Simulation summary

Compound  Case  Theory  Remark  Result
interstitial H in amorphous InGaZnO4 of low density (5.24 g/cm³)  168-atom sample no. 7  DD-PBE0 + transition-state theory with r2SCAN prefactors  a learned potential made the glass; the activation energy is too high, to judge by measurements  activation energy for defect diffusion (charge +1, 100–400 °C) 1.26 eV; log10 of the Arrhenius prefactor of the diffusivity in cm²/s for charge +1 between 100 and 400 °C -1.0
interstitial H in amorphous In-Ga oxide (In:Ga = 1:5)  180-atom sample no. 6  HSE06 + transition-state theory with r2SCAN prefactors  a learned potential made the glass; the activation energy is too high, to judge by measurements  activation energy for defect diffusion (charge +1, 100–400 °C) 1.53 eV; log10 of the Arrhenius prefactor of the diffusivity in cm²/s for charge +1 between 100 and 400 °C -1.5
hydrogen interstitial defect in amorphous In-Ga-Zn oxide of metal composition In:Ga:Zn = 10:1:1  177-atom sample no. 2  HSE06 + transition-state theory with r2SCAN prefactors  a learned potential made the glass; the activation energy is too high, to judge by measurements  activation energy for defect diffusion (charge +1, 100–400 °C) 1.64 eV; log10 of the Arrhenius prefactor of the diffusivity in cm²/s for charge +1 between 100 and 400 °C 0.4
a-In-Zn-O (In:Zn = 5:1) containing an H_i defect  174-atom sample no. 3  HSE06 + transition-state theory with r2SCAN prefactors  a learned potential made the glass; the activation energy is too high, to judge by measurements; corrected for the glass's own relaxation  activation energy for defect diffusion (charge +1, 100–400 °C) 1.05 eV; log10 of the Arrhenius prefactor of the diffusivity in cm²/s for charge +1 between 100 and 400 °C -1.4
an O vacancy in amorphous In-Ga-Zn oxide (In:Ga:Zn = 3:2:1)  174-atom sample no. 1  HSE06 (relaxed in HSE06) + transition-state theory with r2SCAN prefactors  a learned potential made the glass; not checked against measurements  activation energy for defect diffusion (charge +2, 100–400 °C) 1.50 eV; log10 of the Arrhenius prefactor of the diffusivity in cm²/s for charge +2 between 100 and 400 °C -0.2
O-vacancy defect in a-In-Ga-Zn-O of metal composition In:Ga:Zn = 1:2:1 (atomic)  171-atom sample no. 7  HSE06 + transition-state theory with r2SCAN prefactors  a learned potential made the glass; not checked against measurements  activation energy for defect diffusion (charge +2, 100–400 °C) 1.78 eV; log10 of the Arrhenius prefactor of the diffusivity in cm²/s for charge +2 between 100 and 400 °C -1.8
O-vacancy defect in a-In-Ga-Zn-O of metal composition In:Ga:Zn = 1:3:6 (atomic)  154-atom sample no. 6  HSE06 (relaxed in HSE06) + transition-state theory with r2SCAN prefactors  a learned potential made the glass; not checked against measurements; corrected for the glass's own relaxation  activation energy for defect diffusion (charge +2, 100–400 °C) 1.29 eV; log10 of the Arrhenius prefactor of the diffusivity in cm²/s for charge +2 between 100 and 400 °C -3.5
O-vacancy defect in a-In-Ga-Zn-O of metal composition In:Ga:Zn = 2:1:1 (atomic)  171-atom sample no. 5  HSE06 + transition-state theory with r2SCAN prefactors  a learned potential made the glass; not checked against measurements  activation energy for defect diffusion (charge +2, 100–400 °C) 1.47 eV; log10 of the Arrhenius prefactor of the diffusivity in cm²/s for charge +2 between 100 and 400 °C -1.7
oxygen vacancy (V_O) in a-Ga₂O₃  180-atom sample no. 2  HSE06 (relaxed in HSE06) + transition-state theory with r2SCAN prefactors  a learned potential made the glass; not checked against measurements  activation energy for defect diffusion (charge +2, 100–400 °C) 1.80 eV; log10 of the Arrhenius prefactor of the diffusivity in cm²/s for charge +2 between 100 and 400 °C -1.6
hydrogen interstitial defect in amorphous In-Ga-Zn oxide of metal composition In:Ga:Zn = 2:1:3  162-atom sample no. 3  HISS + transition-state theory with r2SCAN prefactors  a learned potential made the glass; the activation energy is too high, to judge by measurements  activation energy for defect diffusion (charge +1, 100–400 °C) 1.39 eV; log10 of the Arrhenius prefactor of the diffusivity in cm²/s for charge +1 between 100 and 400 °C -1.2
a-In-Zn-O (In:Zn = 1:1) containing an H_i defect  162-atom sample no. 6  HSE06 (relaxed in HSE06) + transition-state theory with r2SCAN prefactors  a learned potential made the glass; the activation energy is too high, to judge by measurements; the highest saddle's energy is only estimated  activation energy for defect diffusion (charge +1, 100–400 °C) 1.02 eV; log10 of the Arrhenius prefactor of the diffusivity in cm²/s for charge +1 between 100 and 400 °C -2.2
oxygen vacancy (V_O) in a-In₂O₃  180-atom sample no. 4  HISS + transition-state theory with r2SCAN prefactors  a learned potential made the glass; not checked against measurements; the highest saddle's energy is only estimated  activation energy for defect diffusion (charge +2, 100–400 °C) 1.40 eV; log10 of the Arrhenius prefactor of the diffusivity in cm²/s for charge +2 between 100 and 400 °C -1.5